First-principles data

OH-terminated amorphous SiO2 (4.1 OH nm⁻²), reaction O-H* + O-Nb(NtBu)(NEt2)2* → (O)2Nb(NtBu)(NEt2)* + HNEt2 (later ligand exchange; following O-H* + Nb(NtBu)(NEt2)3 → O-Nb(NtBu)(NEt2)2* + HNEt2; the grafted Nb is bonded to one O of the surface), 1.45 nm² cell by r2SCAN+rVV10 (remark: one patch of a glass that a learned potential made) -> zero-point correction to the activation barrier (from the start of the path) -0.04 eV
the reaction HCOOH* → HCOO* + H* on Ru(10-15) precovered with 5.9 C2H5 per nm², 1.35 nm² cell by rev-vdW-DF2 (remark: this method missed its lab check on clean surfaces' barriers; the layer has a lower arrangement that the search missed; the layer rearranges into a higher form than its reference, and a lower one may exist; the search may have missed a lower arrangement of the layer) -> energy of the transition state less that on the clean surface, both relative to the gas 0.59 eV
hafnium diboride (No. 191), interstitial chlorine atom (Cl_i), most stable site, Cl taken from Cl2 gas by RPBE on rescaled r2SCAN geometries (remark: not checked against measurements) -> solution energy (without zero-point energy) 12.14 eV, solution energy (with zero-point energy from r2SCAN) 12.23 eV
Zn-alloyed rock-salt CaO containing 4 Zn in place of Ca per 16 formula units, one quasi-random cell, stress-free, space group P1 by r2SCAN+rVV10 (remark: not checked against measurements; functionals give different space groups) -> effective coordination number of Zn 5.5, largest displacement of Zn from its ideal site 0.26 Å, largest displacement of O from its ideal site 0.22 Å
θ-TaN(0001), with a full layer of NH in the places of the next N, Ta atom (in Cl3Ta; bonded to 3 Cl, and to 3 N of the surface) of the adsorbed product of the step N-TaCl4* + H → N-TaCl3* + HCl (earlier: TaCl5 binds at N-H and loses Cl as HCl), coverage 1.12 per nm² by r2SCAN on r2SCAN+rVV10 geometries (remark: an idealized termination; the program warned about the relaxation's electronic state; the product may have lower forms) -> Bader charge of Ta (ground state) 2.47 e, Bader charge of Ta (with the core hole, counting its charge) 2.08 e, adsorbate's gain of Bader electrons with the core hole (which overstates the charge transfer) 1.20
amorphous ZrF4, reaction Zr(C2H5)2* + 2 F* → Zr vacancy + ZrF2(C2H5)2(g) at a top Zr atom (originally bonded to 6 F), 1.39 nm² cell by rev-vdW-DF2//r2SCAN+rVV10 (remark: not checked against measurements; one site of one small amorphous model) -> desorption energy of the etch product 2.51 eV
the reaction CH3CH(CH3)OH* → CH3CH(CH2)OH* + H* on Mo(110) precovered with 1.7 PhEt per nm², 1.75 nm² cell, PhEt: ethylbenzene by harmonic transition-state theory on RPBE//rev-vdW-DF2 (remark: the search may have missed a lower arrangement of the layer; may be too fast, as any rise to the separated fragments isn't counted; the reactant is unbound in this method, so this means little) -> log10 of the forward rate constant in s⁻¹ (200 °C) 4.6, log10 of the forward rate constant in s⁻¹ (300 °C) 6.0, log10 of the forward rate constant in s⁻¹ (400 °C) 7.0
interstitial Si near the interface of HfO2/SiO2 on Si(001), 1.3 Å into the amorphous HfO2 from interface 2, the first interface of SiO2 with HfO2, bonded to 1 Hf + 3 O at charge +2, bonded to 3 O + 1 Si at charge 0 by DFT (r2SCAN) (remark: one site in one model; includes a wider rearrangement of the stack; its depth differs with its charge; the same calculation in HSE06 missed its lab check) -> effective correlation energy U (charge +1) 0.27 eV
rearranged form of amorphous HfO2 with F, then modified (added HF: 5.0 per nm²), recoil ejection of HF from the surface, kick along the outward normal to the group HF as a whole, which has 1 F-Hf bond to the surface and whose F lies 2.49 Å below the highest atom, 1.19 nm² cell at 0 K, one trajectory after a recoil of 1.587 eV by r2SCAN molecular dynamics (remark: may be off, as the trajectory didn't conserve energy well; a learned potential made the glass) -> kinetic energy of the HF along the normal (at 13.3 fs) 1.31 eV, kinetic energy of the HF along the normal (at 28.3 fs) 1.03 eV, kinetic energy of the HF along the normal (at 46.3 fs) 0.79 eV, kinetic energy of the HF along the normal (at 64.3 fs) 0.64 eV, kinetic energy of the HF along the normal (at 85.3 fs) 0.52 eV, kinetic energy of the HF along the normal (at 109.3 fs) 0.41 eV
zinc-blende GaAs (F-43m), As on Ga's site next to Sn on Ga's site, charge +1, atom: As with 3 As at 2.46 Å and 3 Ga at 3.09 Å, part of the defect by r2SCAN ΔSCF (remark: such values missed their lab check; one k-point can split like atoms by about 0.3 eV) -> core-level As 3d binding-energy shift (relative to the perfect crystal) 1.08 eV, initial-state part of the As 3d shift (relative to the perfect crystal) 1.26 eV, final-state (screening) part of the As 3d shift (relative to the perfect crystal) -0.18 eV
fully H-terminated Si(110) surface dosed with a further 9.6 H atoms per nm², recoil ejection of SiH3 from the surface, kick along the outward normal to the group SiH3 as a whole, which has 1 Si-Si bond to the surface and whose Si lies 2.44 Å below the highest atom, 1.25 nm² cell at 0 K by DFT (r2SCAN) (remark: Bader's method divides the host's own bonds unreliably) -> Bader charge of the kicked Si (before the kick) 1.88 e, mean Bader charge of the Si bonded to it (before the kick) 1.24 e
germanium vacancy (V_Ge) near the interface of SiO2 with (001)-oriented Si0.75Ge0.25 biaxially strained to match silicon, 4.7 Å into the Si0.75Ge0.25 from interface 2, at a site bonded to 1 Ge + 3 Si by DFT (r2SCAN) (remark: one site in one model; one charge is only metastable; a nearby site is lower; a lower state of another sort isn't counted; the same calculation in HSE06 missed its lab check) -> transition level above valence band of Si0.75Ge0.25 (+1/0) -0.17 eV